Calculated properties

Within CCSD(T)//ωB97X-D3(BJ), the gas-phase dissociative electron attachment e⁻ + ScCl2(NMe2) → ScCl2⁻ + NMe2 (remark: not checked against measurements; spin-contaminated) is found to have a thermodynamic threshold (T = 0 K) of 2.56 eV.

Within ωB97M-V//ωB97X-D3(BJ), the gas-phase ion-pair formation e⁻ + BBr3(NHMe2) → BBr3⁻ + HNMe2⁺ + e⁻ (remark: not checked against measurements) is found to have a thermodynamic threshold (T = 0 K) of 8.88 eV.

the gas-phase dissociative ionization e⁻ + WCl5(OtBu) → WCl5⁺ + OtBu + 2 e⁻ was studied in PBE0-D3(BJ)//ωB97X-D3(BJ) (remark: not checked against measurements), where its thermodynamic threshold (T = 0 K) equals 11.48 eV.

Within PBE0-D3(BJ)//ωB97X-D3(BJ), the gas-phase ion-pair formation e⁻ + AsMe2(SiMe3) → AsMe(SiMe3)⁺ (rearranged) + CH3⁻ + e⁻ (remark: not checked against measurements) is found to have a thermodynamic threshold (T = 0 K) of 9.85 eV.